{"compound": "zinc-doped tetragonal Hf0.5Zr0.5O2 (space group P42/nmc) with Zn on 3.12% of its cation sites and compensating vacancies on 1.56% of its O sites", "system": "clamped to the polar phase's (001) plane at -2% biaxial strain, in its own lowest orientation, one quasi-random Zr16Hf15ZnO63 cell", "method": "r2SCAN+rVV10", "average bond length l_av of Zn [angstrom]": 1.966}